formula & symmetry & case & theory & remark & Q (V_Nb mechanism, equilibrium, Nb-rich, from the most stable site) [eV] & equilibrium E$_{a}$ for Nb-vacancy-assisted diffusion from the ground-state site, N-rich [eV] \\
\hline
NbN & P-6m2 & dissolved Cr, rich limits set by the pure elements or spontaneous vacancies, ignoring other compounds & optB86b-vdW on r2SCAN geometries & the same calculation in r2SCAN missed its lab check & 6.59 & 3.92 \\
Nb4N3 & I4/mmm & dissolved Ga, rich limits set by the pure elements or spontaneous vacancies, ignoring other compounds & DFT-r2SCAN & this method missed its lab check & 4.93 & 3.30 \\